Simulation summary

ThTi2O6 [C2/m], (010) surface, 7.6 Å film; DFT-PBEsol; ionisation energy: 6.43 eV
Te (001) [Pm-3m], slab thickness = 9.6 Å; DFT-r2SCAN; E_surf: 0.17 J m-2
MnBi2Se2Te2 [R3m], atomically thin sheet, layer count 1; PET-OMat-S+D3(BJ) (machine-learned potential); cleavage energy E_cl: 0.38 J m-2
ZrSnS4 [P2/m], sheet, 2 layers; rev-vdW-DF2; ionisation energy: 6.71 eV